crystal	space group	case	method	remark	result
Mo (110), bare	-	reaction Hf(NMe2)4 → C8H23HfN4* + H* (by C-H scission; Hf(NMe2)4 = tetrakis(dimethylamido)hafnium) at a full inhibitor layer of trimethoxy(propyl)silane (bound by Si(nPr)(OMe)3 → SiC5H13O2* + CH2O* + ½ H2; 2.0 per nm²), less one molecule per cell,, supercell area of 1.54 nm²	r2SCAN+rVV10	-	reacting C-H distance at the transition state 1.45 Å; reacting H-Mo distance at the transition state 1.87 Å; reacting C-Mo distance at the transition state 2.48 Å
Si at the coincidence interface of Cu(111) with Si-terminated 3C-SiC(111)	-	one solute atom per 0.72 nm², with SiC strained -1.4% and -1.4% to fit a 13:9 surface-cell match at 13.9° rotation	DFT (r2SCAN)	this method missed its lab check; an idealized interface, with no sites tried inside the SiC; the conductor would break within itself first; includes a transfer of charge that parted faces wouldn't have	Rice-Wang change in the work of separation per solute atom (negative if embrittling) (solute on the SiC fracture surface) -0.50 eV; change in the work of separation per area (solute on the SiC fracture surface) -0.11 J/m²
AcOOH-mediated oxidation of the silicon model compound Si(OH)3–SiH3 at its Si–Si bond in water	-	extra explicit H2O: 3, etchant: 1 mol/L, reaction type: multistep oxidation	B3LYP-D4/C-PCM	this method missed its lab check	Gibbs energy rise at 25 °C (between the two points that set ωB97M-V's barrier) 77.4 kJ/mol
perovskite modification of NdInO3	-	Pnma (No. 62), relaxed to zero stress	DFT-PBEsol	not checked against measurements	lowest zone-center optical phonon (20-atom cell, no LO-TO splitting) 56 cm-1; highest zone-center optical phonon (20-atom cell, no LO-TO splitting) 594 cm-1
clean (100)-oriented tungsten surface	-	one impact of a neutral 15 eV He atom, incidence: normal, impact parameters: 0.55 Å (first-layer W) and 1.49 Å (W, 1.5 Å deep), slab temperature: 0 K, depth origin: topmost host atom, positive downward	r2SCAN molecular dynamics	one trajectory, not a mean	depth of the projectile (at 14.3 fs) -1.13 Å; depth of the projectile (at 17 fs) -1.42 Å; depth of the projectile (at 22 fs) -2.06 Å; depth of the projectile (at 27 fs) -2.71 Å; depth of the projectile (at 29.5 fs) -3.05 Å; depth of the projectile (at 34.5 fs) -3.72 Å
PdAl	P2_13	Al-rich by 0.2 at.%	PBEsol + transition-state theory with r2SCAN vibrations	the same calculation in r2SCAN missed its lab check on diffusion in compounds	Arrhenius activation energy at 300 °C of the net-transport (not tracer) diffusivity of Pd 2.89 eV; log10 of the net-transport (not tracer) diffusivity of Pd in cm²/s at 100 °C -40.9; log10 of the net-transport (not tracer) diffusivity of Pd in cm²/s at 300 °C -27.3; log10 of the net-transport (not tracer) diffusivity of Pd in cm²/s at 400 °C -23.5
2H-tungsten disulphide	-	tungsten-site zirconium	r2SCAN+rVV10 with HSE06 band edges	less sure for a partly filled d or f shell	transition level above valence band (-1/-2) 0.81 eV; transition level below conduction band (-1/-2) 0.77 eV
bilayer of a-HfO2 on top of a-In3GaZn2O8	-	mean line of the regular In atoms inside the amorphous In3GaZn2O8 in a stack	r2SCAN ΔSCF on HSE06 geometries	one small model of the interface	difference of the In 3d binding energy from that of gaseous InCl3 (the solid's counted from the valence band maximum of amorphous In3GaZn2O8, and the gas's from the vacuum level) -10.23 eV
gas-phase dissociation GaCl2(OiPr)⁻ → GaCl(OiPr) + Cl⁻	-	-	ωB97M-V//ωB97X-D3(BJ)	not checked against measurements	dissociation energy at 0 K 2.15 eV
CHNH2(a) → CHNH(a) + H(a) on the Ir(111) facet	-	-	harmonic transition-state theory on rev-vdW-DF2	this method missed its lab check on barriers	log10 of the forward rate constant in s⁻¹ (200 °C) 3.4; log10 of the forward rate constant in s⁻¹ (300 °C) 5.2; log10 of the forward rate constant in s⁻¹ (400 °C) 6.4; log10 of the backward rate constant in s⁻¹ (300 °C, per site at unit coverages) 4.2
free-standing (011) slab of polar orthorhombic (Pca21) ZrO2 with 12 cation layers	-	polarization along c, 1 F⁻ adsorbed on the positive surface and 1 O replaced by F on the negative surface per 38 Å² cell	r2SCAN+rVV10	not checked against measurements; rough, as the bare film leaves this phase	energy change from the bare film (per pair of charges put on the faces, taking up HF and giving off H2O, negative if favorable) -2.553 eV
ordered Hf0.5Zr0.5O2	P2_1	zirconium-site titanium, ordered alloy, chemical potentials referenced to the elemental phases	hybrid DFT (HSE06)	a hybrid suits this metal reservoir poorly; not checked against measurements	formation energy with Fermi level in mid gap 1.77 eV; most stable charge with Fermi level in mid gap 0.00 e; formation energy with Fermi level at valence band top (charge +2) -0.23 eV; formation energy with Fermi level at valence band top (charge 0) 1.77 eV; formation energy with Fermi level at valence band top (charge -1) 5.44 eV; formation energy with Fermi level at valence band top (charge -2) 10.59 eV
cleavage of fluorine from surface-bound SiFCH3, with SiCH3 and F both staying adsorbed, on C54-TiSi2(111) terminated by silicon	-	-	harmonic transition-state theory on optB88-vdW//rev-vdW-DF2	the same calculation in rev-vdW-DF2 missed its lab check on barriers	log10 of the forward rate constant in s⁻¹ (200 °C) 4.6; log10 of the forward rate constant in s⁻¹ (300 °C) 6.0; log10 of the forward rate constant in s⁻¹ (400 °C) 7.0; log10 of the backward rate constant in s⁻¹ (300 °C, per site at unit coverages) 8.7
reaction Sc(Cp)* → Sc* + (Cp)* on Al/Sc-terminated Al3Sc(111)	-	-	RPBE//rev-vdW-DF2	this method puts whole depositions too far uphill	reaction energy (each species adsorbed separately) 1.56 eV
surface-bound NO on the Si-terminated (112) plane of tetragonal-phase WSi2	-	A = 1.24 nm²	RPBE//rev-vdW-DF2	not checked against measurements; the surface itself rearranges; at best metastable in rev-vdW-DF2	mean adsorption energy per adsorbate (negative if bound) (6.4 per nm²) -1.80 eV; mean adsorption energy per adsorbate (negative if bound) (7.2 per nm²) -1.70 eV; mean adsorption energy per adsorbate (negative if bound) (9.6 per nm²) -1.24 eV
titanium monocarbide	Fm-3m	interstitial magnesium (Mg_i) diffusion	DFT (r2SCAN)	-	Bader charge of Mg (at the transition state) 1.55 e; magnetic moment of Mg (at the transition state) 0.0 μB; relaxation volume (at the transition state) 20.1 Å³; shortest Mg-C distance (at the transition state) 1.87 Å; shortest Mg-Ti distance (at the transition state) 2.08 Å
Si(100)-(2×1), with one H on each dimer atom	-	reaction Si-H* + Ru(dmpd)2 → Si-Ru(dmpd)* + Hdmpd (with further changes of bonds; Ru(dmpd)2 = bis(2,4-dimethylpentadienyl)ruthenium), 1.18 nm² cell	optB88-vdW//r2SCAN+rVV10	not checked against measurements; other bonds change too	reaction energy (from the separated reactants to the separated products) -0.12 eV; desorption energy of the gaseous product 0.62 eV
indium gallium zinc oxide	P2/m	native oxygen interstitial, Ga and Zn ordered in rows, charge +1, spin 1/2, about Cs symmetry, nucleus: In with 6 O at 2.16 to 2.24 Å, 4.64 Å from the atom with the most spin	DD-PBE0 on HSE06 geometries	the state is in doubt	quadrupole coupling eQVzz/h of ¹¹⁵In 189 MHz; net spin on the atom (in its Voronoi cell) -0.001 electrons
gas-phase dissociative electron attachment e⁻ + Mo(MeCp)(CO)2 → Mo(CO)2 + MeCp⁻	-	-	PBE0-D3(BJ)//ωB97X-D3(BJ)	not checked against measurements; a ground state's spin is unsure	thermochemical threshold energy at 0 K 2.73 eV
electron-attachment-induced cleavage of vapor-phase CF3SH into neutral CF2SH and the atomic fluorine anion	-	parent molecule: trifluoromethanethiol	CCSD(T)//ωB97X-D3(BJ)	not checked against measurements	thermochemical threshold energy at 0 K 1.84 eV
aqueous oxidation of the Si-Si bond of SiH3-SiH3 (a cluster model of silicon) by H2O2 with HF	-	3 extra explicit H2O, preassociated etchant at 1 mol/L, concerted oxidation	r2SCAN-D4/SMD//B3LYP-D4	this method missed its lab check	Gibbs energy barrier at 25 °C (largest rise from the reactants or any minimum reached first) 85.9 kJ/mol; log10 of the Eyring rate per bond in s⁻¹ (25 °C, 1 mol/L of preassociated etchant) -2.3
fluorinated m-HfO2(-111) with 18.3 F/nm²	-	ligand transfer F* + HI → I* + HF, which hands I to a top Hf atom (originally bonded to 5 F and 3 O), cell area 1.31 nm²	r2SCAN+rVV10	this method missed its lab check on barriers; a lower path may exist; the starting site has a lower form; the surface is metastable, as it has a lower form	activation barrier (from the adsorbed state) 0.96 eV; transition-state energy (relative to the separated reactants) 0.58 eV; reverse barrier (from the adsorbed products) 0.37 eV; overall barrier (largest rise from any state to a later one, desorption included) 1.03 eV
bare AlN (10-10) substrate	-	C atom (in CH3; bonded to 3 H, and to Al of the surface) of reacted SiMe4 (split into C3H9Si (on Al and N) and CH3 (on Al)), adsorption density 1.08 nm⁻²	PBEsol ΔSCF on r2SCAN+rVV10 geometries	not checked against measurements; other products may be lower	core-level C 1s binding-energy shift (relative to C bonded to 3 H and Si in gaseous SiMe4) -1.86 eV
sixth transition state in the aqueous cleavage of the Si-N bond of Si(NH2)3-NHSiH3 (a cluster model of silicon nitride) by water (helped by NH4⁺)	-	3 further explicit waters, etchant at 1 mol/L, associative path; at this point: Si-N breaks	ωB97M-V/SMD//B3LYP-D4	-	Si-N Wiberg bond order (bond to the leaving group) 0.18; intrinsic atomic orbital charge on the central Si 1.74 e; intrinsic atomic orbital charge on the leaving N -0.98 e
P occupying a lattice site of Si with additional H near the interface between a film of SiO2 and its Si(001) substrate	-	distance from interface 1 into the Si: 3.7 Å	hybrid DFT (HSE06)	one site in one model; not checked against measurements	passivation reaction energy (negative if exothermic) exchanging atoms with H2 molecules (Fermi level at mid-gap of Si) 0.90 eV
gaseous GaMe2(CH2tBu)	-	name: dimethyl(neopentyl)gallium	r2SCAN-D4//ωB97X-D3(BJ)	not checked against measurements; the ion is at best metastable	adiabatic electron affinity 0.08 eV; anion vertical detachment energy 0.88 eV
bare (0001)-oriented ruthenium surface	-	Cl atom (in Cl4Mo; bonded to Mo, and to Ru of the surface; one of 2 alike) of the adsorbed product of the step MoCl5 → MoCl4* + Cl*, adsorption density 0.99 nm⁻²	RPBE ΔSCF on r2SCAN+rVV10 geometries	its lab check passed, but had no case like this; the product may have lower forms	core-level Cl 2p3/2 binding energy (from the Fermi level, calibrated to one measured line) 198.59 eV
GaEt3 adsorbed on α-cristobalite SiO2(101) with 2.4 OSiMe3 and 2.4 OH per nm²	-	adsorbed without dissociation, 0.61/nm²	r2SCAN+rVV10	distant slab atoms move, so it may depend on the cell's size; one of several forms of this termination	shortest nonbonded distance from adsorbate Ga to surface H 2.39 Å; largest change in Ga-C bond length on adsorption 0.015 Å
diamond (111) slab with every top-layer C capped by a single H	-	band of the symmetric Hf-Cl stretch of Cl bonded to Hf (one mode per cell) at the reacting site after the step C-H* + HfCl4 → C-HfCl3* + HCl, simulation cell of 0.9 nm²	DFT-PBEsol	not checked against measurements; the product may have lower forms; less sure, as it couples to atoms that were held; rough, from few k-points	infrared intensity (per cell, summed over both in-plane directions) 1.0 km/mol
bare MgO(100)	-	reaction Mg* + 2 HCl(g) + PMe3(g) → Mg vacancy holding 2 H + MgCl2(PMe3)(g) at a top Mg atom (originally bonded to 5 O), 1.41 nm² cell	HSE06-D3(BJ)//r2SCAN+rVV10	not checked against measurements	overall reaction energy per atom removed 0.06 eV
gas-phase reaction GaEt3 → GaHEt2 + C2H4	-	-	transition-state theory on PBE0-D3(BJ)	not checked against measurements	log10 of the high-pressure rate constant in s⁻¹ (200 °C) -3.0; log10 of the high-pressure rate constant in s⁻¹ (300 °C) -0.2; log10 of the high-pressure rate constant in s⁻¹ (400 °C) 1.8
free-standing (001) slab of polar orthorhombic (Pca21) HfO2 with 6 cation layers	-	P ∥ c, 1×2 supercell of area 52 Å², 2 OH⁻/H⁺ adsorbate pairs on the +/− polar faces, 1 Mg on Hf sites plus 1 V_O, dopants in the first cation layer at the + face	r2SCAN on r2SCAN+rVV10 geometries	not checked against measurements	solution energy (taking up rock-salt MgO and giving off monoclinic HfO2) 0.264 eV per Mg